Compound	Space group	Theory	Result
Y3Zr3TaN8	#166	DFT (r2SCAN)	Y-site Vzz -5.10 ×10²¹ V/m²; yttrium electric field gradient (EFG) asymmetry parameter 0.59; Zr-site Vzz 2.62 ×10²¹ V/m²; zirconium electric field gradient (EFG) asymmetry parameter 0.54; magnitude of CQ(Zr) 11.2 MHz; highest pure quadrupole resonance frequency of zirconium 3.18 MHz
Sc6NS2	#14	DFT (r2SCAN)	(ρλ)_max (worst transport axis) 44.1 ×10⁻¹⁶ Ω m²